DFT results

[r2SCAN] Ba4Au2In [Cmmm]: mean Bader basin volume (Ba) = 33.3 Å³, mean Bader basin volume (Au) = 43.7 Å³, mean Bader basin volume (In) = 49.5 Å³
[r2SCAN] Rh2CrAl [Fm-3m, #225]: mean Bader basin volume (Rh) = 19.3 Å³, mean Bader basin volume (Cr) = 9.8 Å³, mean Bader basin volume (Al) = 5.8 Å³